bare β-Ga2O3(010), O atom (bonded to C, and to 2 Ga of the surface) of intact adsorbed acetic acid, coverage 0.73 per nm² | r2SCAN+rVV10 (remark: the surface is metastable, as it has a lower form; at best metastable, as a reacted form is lower; a bond of the surface opens) | bond length d(O-C): 1.42 Å | shortest adsorbate–surface O–Ga distance: 1.86 Å | maximum O–Ga bond distance to the substrate: 2.27 Å | height h above the top non-H atom of the adsorbate-free slab: 0.1 Å
bare Cu(111) surface, C atom (in C4H12N2Ti; bonded to 3 H and N; C-N 1.44 Å; one of 3 alike) of the adsorbed product of the step Ti(NMe2)3* → Ti(NMe2)2* + NMe2* (earlier: Ti(NMe2)4 dissociates at its bond to NMe2), coverage 1.14 × 10¹⁴ cm⁻² | r2SCAN on r2SCAN+rVV10 geometries (remark: the product may have lower forms) | ground-state q_Bader(C): 0.35 e | C Bader charge (core-hole state, incl. hole charge): -0.75 e | Bader electrons gained by the adsorbate upon core-hole creation (overestimates the charge transfer): 0.71 | CLS_max − CLS_min for C 1s over like atoms (initial state): 0.23 eV
amorphous In-Zn oxide (In:Zn = 1:5), O atom (bonded to 1 In and 3 Zn at 1.96 to 2.24 Å), defect-free, quenched sample 6 | LAK on r2SCAN geometries (remark: such values missed their lab check; a learned potential made the glass) | nuclear quadrupole coupling constant C_Q of ¹⁷O: 3.32 MHz
amorphous In-Ga-O with In:Ga = 1:2, Ga atom (with a share of the trapped electrons; neighbours O at 1.92, 1.94, 2.04 and 2.21 Å; nearest metal Ga at 2.64 Å; 1.66 Å from the defect) at an O vacancy (charge 0; the missing O was bonded to 1 In and 3 Ga; nearest metals Ga at 1.6 Å, Ga at 1.7 Å, Ga at 2.3 Å, In at 2.7 Å and Ga at 3.2 Å) | DFT-r2SCAN (remark: such values missed their lab check; a learned potential made the glass) | ⁷¹Ga quadrupolar coupling constant C_Q: -16.8 MHz | quadrupolar asymmetry: 0.75
reaction AlH3(N(CH3)3)* → AlH3* + N(CH3)3* on Mo(110) precovered with 10.7 F per nm², cell cross-section 1.12 nm^2 | harmonic transition-state theory on optB88-vdW//rev-vdW-DF2 (remark: the same calculation in rev-vdW-DF2 missed its lab check on clean surfaces' barriers; the layer rearranges into a higher form than its reference, and a lower one may exist; an adsorbed state may be short-lived; it may split as it lands; the layer has a lower arrangement that the search missed; the barrier may be too high, as the path starts above the reactants' lowest state; only an estimate, as no saddle converged; may be too fast, as any rise to the separated fragments isn't counted) | log10 of the forward rate coefficient in s⁻¹ at 200 °C: -5.6 | log10 of the forward rate coefficient in s⁻¹ at 300 °C: -2.2 | log10 of the forward rate coefficient in s⁻¹ at 400 °C: 0.1
clean amorphous HfO2 after replacing O with 2 Cl at 5.0 nm⁻², recoil ejection of HfCl4 from the surface, HfCl4 (bridging ligands included) given a 2.581 eV kick normal to and out of the surface, 1 Hf-O, 1 Hf-Cl and 1 Cl-Hf bonds to the surface, Hf lying 1.94 Å below the top atom, 1.19 nm² lateral cell, 0 K, one MD run | r2SCAN molecular dynamics (remark: may be off, as the trajectory didn't conserve energy well; a learned potential made the glass) | ΔE_pot(t = 44.04 fs): 0.67 eV | ΔE_pot(t = 104.04 fs): 1.08 eV | ΔE_pot(t = 170.04 fs): 1.56 eV | ΔE_pot(t = 254.04 fs): 1.49 eV | ΔE_pot(t = 353.03 fs): 1.82 eV | ΔE_pot(t = 458.03 fs): 1.61 eV
silicon dangling bond back-bonded to three carbon atoms near the interface of SiO2 with the (11-20) face of 4H-SiC, 0.8 Å into the 4H-SiC from interface 2, total charge -1, reaction: Si-H → H in one of that atom's back bonds | DFT-HSE06 (remark: one path at one site in one model; this method missed its lab check) | reverse reaction barrier: 0.23 eV
sublimation Li2(C11H25N2Si)2(s) → Li2(C11H25N2Si)2(g) (C11H25N2Si has SMILES CC(C)[N-][Si](C)(C)CN1CCCCC1), molecular solid, space group: C2/c, formula units per primitive cell: 2 | r2SCAN+rVV10//rev-vdW-DF2 (remark: the same calculation in rev-vdW-DF2 missed its lab check on differences between like compounds) | static energy of sublimation ΔE_sub, phonons and molecular vibrations excluded: 162.2 kJ/mol | ΔH_subl at 298 K (est., static energy less 2RT): 157.3 kJ/mol
transition state for hydrogen diffusion into ferromagnetic nickel(111), adsorbed hydrogen at 14.7 atoms per nm² (7 per cell), only the most loosely bound atom going subsurface, between its most favorable sites on the surface and at most 2.15 Å below it | rev-vdW-DF2 (remark: the saddle leads to a state with another adatom moved) | lower frequency of the two H modes orthogonal to the reaction coordinate in a rigid host: 1662 1/cm | higher of the two H vibrational frequencies perpendicular to the path (host atoms fixed): 1710 1/cm
4H-carborundum [P6_3mc], defect pair of a Cl dopant on a C site and Si on the C site (ClC–SiC), 4H polytype, charge +2, Cs symmetry, local vibrational mode: the 2nd highest of 2, in a phonon gap | DFT-r2SCAN (remark: its lab check passed, but had no case like this) | Δω_harm (²⁸Si→³⁰Si at defect Si): -10.2 1/cm
aqueous-phase oxidation of SiH(GeH3)(OH)-GeH3 (a cluster representing SiGe) at the Si-Ge bond by the ClO⁻ ion, concerted oxidation with 3 additional explicit waters, etchant concentration 1 mol L⁻¹ | LC-ωPBE-D3(BJ)/SMD//B3LYP-D4 (remark: this method missed its lab check; only the oxidant's O transfer was searched, and its Cl transfer may be much faster; ωB97M-V's barriers for Ge and SiGe are far above those from measured etch rates) | overall free-energy barrier ΔG‡ (25 °C, largest climb from the reactants or any earlier minimum): 47.3 kJ/mol | base-10 logarithm of the per-bond Eyring rate in s⁻¹ at 25 °C and an etchant concentration of 1 mol L⁻¹: 4.5
SiH3CH3(ads) → SiH2CH3(ads) + H(ads) on MoSi2(112) (tetragonal, Si termination, F precoverage 16.9 nm⁻²), cell cross-section 1.24 nm^2 | optB88-vdW//rev-vdW-DF2 (remark: not checked against measurements; the surface itself rearranges; the layer rearranges into a higher form than its reference, and a lower one may exist; an adsorbed state may be short-lived; the layer has a lower arrangement that the search missed; may include a further rebuilding of the surface) | reaction energy relative to isolated adsorbed species, without coadsorbate interactions: 0.53 eV